We ran transition-state theory on optB88-vdW//r²SCAN+rVV10 (no better than guessing on published processes) on the initial uptake of MoCl5 after the inhibitor pyridine (100 Pa; a layer with a one-molecule gap in each cell wherever it stays) on clean molybdenum (110) versus OH-terminated amorphous Ta₂O₅ (4.7 OH/nm²) (gas-phase precursor at a pressure of 10 Pa) (remark: r2SCAN+rVV10 missed its lab check on sticking probabilities; first steps on ideal surfaces, not a film's selectivity; one patch of a glass that a learned potential made; the slab has a lower form; this approach missed its lab check on selectivity; uptake on Mo(110) may be too high; uptake on Ta2O5 may be too high) and found that its base-10 logarithm of the uptake rate on Mo(110) relative to Ta₂O₅ at 250 °C is 0.0 and its base-10 logarithm of the uptake rate on Mo(110) relative to Ta₂O₅ at 400 °C is -0.1.